crystal & system & theory & remark & ΔE$_{ads}$, reactive, from the gas phase (exothermic < 0) [eV] \\
\hline
SiH$_{3}$(NiPr$_{2}$) precursor or reactant on an unpassivated monoclinic HfO$_{2}$(001) surface & coverage 0.95 per nm², reacted: split into SiC6H16N (on Hf and O) and H (on Hf), 1 Si-H bond opened & HSE06-D3//r²SCAN+rVV10 & not checked against measurements; the surface is metastable, as it has a lower form; other products may be lower & -2.92 \\